Calculated properties

Calculations on Ga2NSb [Cm] with r2SCAN (remark: without LO-TO splitting) yield a highest-frequency Γ mode without LO–TO splitting of 629 cm^-1.

With rVV10, we obtain for Al2AgCuC2O2Cl8 [P1] (uniaxial [010] strain of +1.5%) a strain energy per atom of 0.443 meV per atom and a tension-positive uniaxial stress of 0.392 GPa.

Calculations on La2Ag2O5 [C2/m] (at 8 GPa) with HSE12s yield a calculated energy band gap of 0.00 eV.

With PET-OMat-S (machine-learned potential), we obtain for FeCeGe3 [I4mm] (at a pressure of 7.5 GPa) (remark: without LO-TO splitting) a highest-frequency Γ mode without LO–TO splitting of 346 cm^-1.

Calculations on AgBaP [P-6m2] (uniaxial [0001] strain of -4.5%) with r2SCAN yield a strain energy per atom of 15.28 meV per atom and a tension-positive uniaxial stress of -4.052 GPa.

Calculations on ordered HfSi0.5Ge0.5 [Pmn2_1] with PBEsol yield a N(E) within ~0.4 eV of EF of 0.263 states/eV per atom, a polycrystalline shear modulus in the Voigt-Reuss-Hill approximation of 88.09 GPa, a Hill Young's modulus EH of 221.1 GPa, a max. Γ phonon freq. (computed cell) of 357.4 cm^-1, an energy relative to the composition-weighted average of HfGe and HfSi in their Pnma forms of 10.81 meV per atom and a VRH Poisson's ratio of 0.255.

Calculations on MoZrHf2C4 [Pmmm] with PET-OMat-S (machine-learned potential) yield a polycrystalline shear modulus in the Voigt-Reuss-Hill approximation of 173.3 GPa, a Hill Young's modulus EH of 422.1 GPa, a VRH Poisson's ratio of 0.218, a polycrystalline P-wave velocity of 6.853 km s⁻¹, a polycrystalline transverse sound velocity of 4.116 km s⁻¹ and an elastic-constant Debye temperature TD of 591.8 K.

With r2SCAN, we obtain for ordered InAs0.8Sb0.2 [I-4m2] (uniaxial [001] strain of +1.6%) an average volume per atom of 29.9 Å³ per atom.

Calculations on Fe4RuTa [F-43m] with AM05 (remark: doubtful: it includes the strain energy of another functional's geometry) yield an enthalpy of formation of -0.14 eV/atom.

With MACE-MPA-0 (machine-learned potential), we obtain for AlZn3Sr2 [P-6m2] an elastic constant C44 of 25.75 GPa, a VRH Poisson's ratio of 0.258, a polycrystalline P-wave velocity of 3.758 km s⁻¹, a polycrystalline transverse sound velocity of 2.147 km s⁻¹ and an elastic-constant Debye temperature TD of 241.1 K.

With PBEsol, we obtain for GaVO4 [I41/a] a lowest optical-branch frequency at the BZ center (negative for an imaginary mode) of 55.17 cm^-1, a mean electronic dielectric constant ε∞ of 4.231, a mean long-wavelength refractive index of 2.057 and a birefringence n∥ − n⊥ relative to the optic axis of -0.382.

With TASK, we obtain for BiBaK [F-43m] (remark: doubtful) a hole effective mass (harmonic mean over directions) of 1.436 m_0.

Calculations on In5NP3As [Imm2] (uniaxial [100] strain of -2%) with HISS+SOC yield an average volume per atom of 23.0 Å³ per atom.

Calculations on Zr2Mg2SrO7 [Imm2] with r2SCAN (remark: without LO-TO splitting) yield a highest-frequency Γ mode without LO–TO splitting of 776 cm^-1.

With HISS, we obtain for MoNa2O2Te2 [C2/c] an average volume per atom of 28.0 Å³ per atom.

Calculations on GaRu8 [I4/mmm] with PBEsol yield a N(E) within ~0.2 eV of EF of 0.809 states/eV per atom, a polycrystalline shear modulus in the Voigt-Reuss-Hill approximation of 158.7 GPa, a Hill Young's modulus EH of 403.9 GPa, an elastic constant C11 of 495.2 GPa, an elastic constant C12 of 192.9 GPa and an elastic constant C13 of 202.4 GPa.